Computed values

| formula | method | remark | S–V pair migration energy along [1-10] (Rh sites) [eV] | S–V pair migration energy along [11-2] (Rh sites) [eV] | migration energy of the S interstitial or interstitialcy along [1-10] [eV] | migration energy of the S interstitial or interstitialcy along [11-2] [eV] |
|---|---|---|---|---|---|---|
| grain boundary diffusion of S along the Σ3(111)[1-10] symmetric tilt boundary of fcc Rh | PBEsol | the same calculation in r2SCAN missed its lab check | 1.22 | 1.22 | 1.53 | 1.53 |